Simulation summary

HfCl4 [P2/c] | PBE+D3(BJ) | shortest distance from Cl to its first shell of neighbours: 2.317 Å | longest distance from Cl to its first shell of neighbours: 2.647 Å
AgSbCl₄ [C2/m] | PBE+D3(BJ) | shortest distance from Cl to its first shell of neighbours: 2.638 Å | longest distance from Cl to its first shell of neighbours: 2.924 Å
Cs₄As₃Cl₃ [Cm] | r2SCAN meta-GGA | shortest distance from Cl to its first shell of neighbours: 3.315 Å | longest distance from Cl to its first shell of neighbours: 3.624 Å